Task: estimate the optB88-vdW result for PtSnSSe3 (space group No. 156).
Answer: density of states within about 0.2 eV of the Fermi level 0.142 states/eV per atom

Q: What does vdW-DF-cx give for AgIrCa (space group No. 74)?
A: The density of states within about 0.2 eV of the Fermi level is 0.807 states/eV per atom.

Task: estimate the r²SCAN+SOC result for Al2CoY (space group No. 63) (+1.5% [100] uniaxial strain).
Answer: density of states within about 0.2 eV of the Fermi level 0.727 states/eV per atom, energy relative to the unstrained cell 1.595 meV/atom and uniaxial stress, positive in tension 1.849 GPa

Q: What does optB88-vdW give for Al3NiPd2 (space group No. 123)?
A: The density of states within about 0.2 eV of the Fermi level is 0.362 states/eV per atom.

Q: What does r²SCAN give for MgZr3 (space group No. 47) (with the lattice vectors of Zr3Zn)?
A: The density of states within about 0.2 eV of the Fermi level is 0.913 states/eV per atom, the Drude plasma energy (mean over directions) is 4.120 eV and the resistivity times mean free path, ρλ (mean over directions) is 12.45 10⁻¹⁶ Ω m².

Task: estimate the rSCAN result for NbSi2 (space group Cmcm) (-1.2% biaxial strain in the (001) plane).
Answer: density of states within about 0.2 eV of the Fermi level 0.374 states/eV per atom

Task: estimate the GGA-PBEsol result for CoCuAl2 (space group Fm-3m) (on the lattice of IrCuAl2).
Answer: density of states within about 0.2 eV of the Fermi level 0.581 states/eV per atom, mean Fermi velocity 5.096 10⁵ m/s, largest spin moment on one atom 0.000 μB, Drude plasma energy (mean over directions) 5.875 eV and resistivity times mean free path, ρλ (mean over directions) 8.269 10⁻¹⁶ Ω m²

Q: What does GGA-PBEsol give for Al3FeMn2 (space group No. 123)?
A: The density of states within about 0.2 eV of the Fermi level is 0.731 states/eV per atom, the spin polarisation near the Fermi level is -44.58 % and the largest spin moment on one atom is 2.052 μB.

Task: estimate the r²SCAN result for TlMgO6Br (space group No. 149) (with the lattice vectors of MgTlO6I).
Answer: density of states within about 0.2 eV of the Fermi level 0.460 states/eV per atom

Task: estimate the r²SCAN result for PtGe (platinum monogermanide) (space group No. 198).
Answer: density of states within about 0.2 eV of the Fermi level 0.302 states/eV per atom

Q: What does HSE give for TaW3 (space group Immm)?
A: The density of states within about 0.2 eV of the Fermi level is 0.301 states/eV per atom, the mean Fermi velocity is 8.599 10⁵ m/s, the shear modulus (Hill average) is 132.2 GPa, the Young's modulus (Hill average) is 345.5 GPa, the Poisson's ratio (Hill average) is 0.307 and the longitudinal speed of sound in a polycrystal is 5.035 km/s.

Task: estimate the HSE result for InCu (space group No. 2) (with the lattice vectors of AuIn).
Answer: density of states within about 0.2 eV of the Fermi level 0.294 states/eV per atom and mean Fermi velocity 10.74 10⁵ m/s

Task: estimate the GGA-PBEsol result for AuAgZn8 (space group No. 10).
Answer: density of states within about 0.2 eV of the Fermi level 0.310 states/eV per atom

Q: What does r²SCAN give for LaIrSiN (space group P4/nmm)?
A: The density of states within about 0.2 eV of the Fermi level is 0.274 states/eV per atom.

Task: estimate the WC result for SnCuSc (space group No. 186).
Answer: density of states within about 0.2 eV of the Fermi level 0.203 states/eV per atom

Task: estimate the LDA result for Al4Ag2MoNb (space group No. 115).
Answer: density of states within about 0.2 eV of the Fermi level 0.601 states/eV per atom